Computed values

With r²SCAN, we obtain for a (10$\bar{1}$0) slab of Pd$_2$NiTe$_6$ [#162] (film thickness 17.9 Å) a WF of 4.73 eV. Calculations on a (110) slab of LiTaCoAl [#216] (film thickness 8.3 Å) with GGA-PBEsol yield a WF of 3.51 eV. With vdW-DF3-opt1, we obtain for a (10$\bar{1}$1) slab of W$_7$Ni$_6$ [#166] (film thickness 12.2 Å) a WF of 4.80 eV. With GGA-PBEsol, we obtain for the (100) surface of Ac2Cu2O5 [C2/m] (12.7 Å film) a WF of 4.19 eV. With GGA-PBEsol, we obtain for a (001) slab of Cu$_2$Al [#141] (film thickness 5.6 Å) a WF of 4.44 eV. With GGA-PBEsol, we obtain for the (11-20) surface of LaRhCuZn [R3m] (8.5 Å film) a WF of 3.65 eV. With HSE, we obtain for a (110) slab of Ta$_3$W$_4$Mo [#123] (film thickness 6.8 Å) a WF of 4.86 eV. With r2SCAN+SOC, we obtain for the (100) surface of Pt4Pd4Bi [I4/mmm] (8.5 Å film) a WF of 4.72 eV. With HSE03, we obtain for a (110) surface slab of ZrNi$_2$Ga (thickness of about 8 Å, with substitution of the outermost Ga by In) a WF of 3.86 eV. With GAM, we obtain for the (10-10) surface of Yb3AuIn3Ge2 [P-62m] (18.9 Å film) a WF of 3.18 eV. With GGA-PBEsol, we obtain for a (101) slab of TiCuSn$_4$ [#124] (film thickness 8.4 Å) a WF of 4.19 eV. With BEEF-vdW, we obtain for the (11-20) surface of HfAuIn [P-6m2] (4.7 Å film) a WF of 4.60 eV. With HSE, we obtain for a (0001) surface slab of MgFe$_6$Ge$_4$ (~13 Å thick, indexed on the ordered crystal's axes, outermost Ge replaced by Sn) (remark: doubtful) a WF of 4.47 eV. Calculations on the (11-20) surface of BaPdZnAl [R3m] (4.4 Å film) with TASK yield a WF of 2.62 eV. Calculations on a (100) surface slab of MoFePtNi (roughly 7 angstroms thick) with r²SCAN (remark: doubtful) yield a WF of 4.69 eV. With r2SCAN+SOC, we obtain for the (100) surface of Y2Pd2In [P4/mbm] (11.5 Å film) a WF of 3.22 eV.